crystal & space group & system & theory & remark & result \\
\hline
CsAsF4 & C2 & (100) surface, 15.2 Å film & DFT (r2SCAN) & - & calculated minimum direct energy gap 5.346 eV \\
Cd$_3$Mg$_3$S$_2$Te$_4$ & P1 & $\mathrm{P_{S}}$ defect (next to 2 Cd and 2 Mg), site fraction 1/6 & DFT (r2SCAN) & - & total spin moment per cell 1 Bohr magnetons; largest local spin magnetic moment μ$_{spin}$ 0.448 Bohr magnetons \\
In3Ga4AsSb6 & P1 & neutral As-on-Ga antisite (site 1 of 4), 28-atom cell & HISS+SOC & - & calculated largest eigenvalue gap in the neighborhood of the Fermi level 0.396 eV; calculated E$_{gap}$ (HOMO-LUMO) 0.396 eV \\
Pd$_9$VTi$_2$ & P4/mmm & $\mathrm{Vac_{Pd}}^{0}$ defect (site 1 of 4), pure-element reservoirs, 48-atom supercell & DFT (PBEsol) & - & formation energy E$_f$ 2.27 eV \\
Zn$_4$NbTa$_3$ & I4mm & - & DFT (r2SCAN) & - & calculated density 11.21 g/cc; average distance from each atom to its closest neighbor 2.756 Å; a-axis lattice constant 4.829 Å; lattice constant c 11.40 Å; average distance d$_{avg}$ from Ta to the 10 nearest atoms 2.808 Å; average distance d$_{avg}$ from Nb to the 10 nearest atoms 2.812 Å \\
Zr3TaSe7Te & Cm & neutral Zr interstitial, 36-atom cell & HSE06+D3(BJ) & - & density of electronic states g(E) within roughly 0.4 eV on either side of the Fermi level 0.229 states/eV per atom \\
MgSrBa$_2$ & P4/mmm & $\mathrm{Ca_{Mg}}$ defect, site fraction 1/8 & DFT (r2SCAN) & - & a-axis lattice constant 4.427 Å; lattice constant c 10.74 Å; avg. dopant–NN distance (8 neighbors) 3.936 Å; ΔV$_{atom}$/V$_{atom}$ 0.931 % \\
PbRbAs & P6$_3$mc & $\mathrm{V_{Rb}}^{0}$ defect, pure-element reservoirs, 24-atom supercell & hybrid DFT (HSE06) & doubtful: it includes the strain energy of another functional's geometry & formation energy E$_f$ 1.82 eV \\